Simulation summary

ordered Ga0.75Al0.25As (space group P3m1, No. 156) was studied in GGA-PBE, where its C33 equals 139.5 GPa, its C44 equals 32.14 GPa, its VRH Poisson's ratio equals 0.238, its hardness (Vickers, empirical estimate) equals 5.976 GPa, its polycrystalline longitudinal sound velocity equals 4.954 km s⁻¹ and its transverse acoustic velocity v_T in polycrystalline form equals 2.904 km s⁻¹.